Computed values

r²SCAN with HSE06 band edges gives Te vacancy in arsenopyrite-type RuSbTe (space group P21/c) (in the growth that favours it most) (remark: further charges may be stable) a formation energy with the Fermi level at midgap of 3.12 eV. r²SCAN with HSE06 band edges predicts that antisite Cd on the K sublattice in rhombohedral Cd1 K2 O6 Se2 (space group #166) (growth conditions most conducive to defect formation) has a formation energy with the Fermi level at midgap of 1.88 eV. r²SCAN+rVV10 with HSE06 band edges gives a Cr atom occupying a Mo lattice site in 2H-MoS2 (growth conditions most conducive to defect formation) a formation energy with the Fermi level at midgap of 0.78 eV. r²SCAN with HSE06 band edges predicts that an O vacancy in orthorhombic Al1 O3 Y1 (space group #62) (Wyckoff 4c, x = 0.48, y = 0.25, z = 0.58, in the chemical potential limit that most favors the defect) (remark: further charges may be stable) has a formation energy with the Fermi level at midgap of 0.98 eV. r²SCAN with HSE06 band edges predicts that Cl on O's site in K3(SeO4)F (space group I4/mcm) (in the growth that favours it most) has a formation energy with the Fermi level at midgap of 2.58 eV. r²SCAN with HSE06 band edges gives a Eu atom occupying an Ag lattice site in orthorhombic AgGaS2 (growth conditions most conducive to defect formation) (remark: further charges may be stable) a formation energy with the Fermi level at midgap of 1.10 eV. r²SCAN with HSE06 band edges gives a Li atom occupying an Ag lattice site in α-AgI3O8 (lattice site 2a (0 0 0), host decomposition products as atomic reservoirs) a formation energy with the Fermi level at midgap of 0.18 eV. r²SCAN with HSE06 band edges predicts that an O vacancy in tetragonal Hf1 Mg1 Mo1 O6 (space group #102) (Wyckoff 4c, x = 0.21, y = 0.21, z = 0.17, in the chemical potential limit that most favors the defect) (remark: further charges may be stable) has a formation energy with the Fermi level at midgap of -0.48 eV. r²SCAN with HSE06 band edges predicts that an O vacancy in orthorhombic O3 Sr2 Zn1 (space group #62) (Wyckoff 4c, x = 0.17, y = 0.25, z = 0.77, in the chemical potential limit that most favors the defect) (remark: further charges may be stable) has a formation energy with the Fermi level at midgap of 1.02 eV. r²SCAN with HSE06 band edges predicts that N on O's site in Rb2In2(Te4O10)(TeO3)2 (space group P-1) (site 2i at 0.23 0.57 0.73, in the growth that favours it most) has a formation energy with the Fermi level at midgap of 3.15 eV. r²SCAN with HSE06 band edges gives a Pm atom occupying an Ag lattice site in monoclinic Ag2 Se3 Si1 (space group #14) (4e site at (0.27, 0.54, 0.76), most favorable growth conditions for the defect) (remark: further charges may be stable) a formation energy with the Fermi level at midgap of 1.68 eV. r²SCAN+rVV10 with HSE06 band edges predicts that a S atom occupying an O lattice site in β-TeO2 (space group #61) (Wyckoff 8c, x = 0.21, y = 0.08, z = 0.67, in the chemical potential limit that most favors the defect) (remark: further charges may be stable) has a formation energy with the Fermi level at midgap of 1.94 eV. r²SCAN with HSE06 band edges gives F on O's site in HfTiO4 (space group P-1) (site 2i at 0.22 0.08 0.88, in the growth that favours it most) a formation energy with the Fermi level at midgap of -1.09 eV. r²SCAN with HSE06 band edges gives a Ti vacancy in orthorhombic Ba1 O5 Ti2 (space group #62) (Wyckoff 4c, x = 0.15, y = 0.25, z = 0.59, in the chemical potential limit that most favors the defect) (remark: further charges may be stable) a formation energy with the Fermi level at midgap of 4.20 eV. r²SCAN with HSE06 band edges predicts that a Li atom occupying a Mg lattice site in triclinic Ca1 Mg1 O7 P2 (space group #2) (growth conditions most conducive to defect formation) (remark: further charges may be stable) has a formation energy with the Fermi level at midgap of -0.39 eV. r²SCAN+rVV10 with HSE06 band edges gives a C vacancy in monoclinic C16H8F4N2S2 (space group #14) (4e site (0.02, 0.03, 0.34), in equilibrium with the decomposition products of the host) a formation energy with the Fermi level at midgap of 0.54 eV.